DFT results

formula & symmetry & theory & hole conductivity effective mass (directional harmonic mean) [m0] & arithmetic mean of the Voigt and Reuss shear moduli [GPa] & VRH Young's modulus [GPa] & highest Gamma-point phonon wavenumber of the calculated cell [1/cm] & enthalpy of mixing ΔH$_{mix}$ from the Cm end members MgHg$_{2}$Zn$_{3}$S$_{6}$ and MgHg$_{2}$Be$_{3}$S$_{6}$ [meV atom⁻¹] & Poisson's ratio (Voigt–Reuss–Hill average) \\
\hline
MgHg2Be2ZnS6 & Cm & DFT-PBEsol & 0.525 & 28.57 & 75.66 & 574.1 & 2.135 & 0.324 \\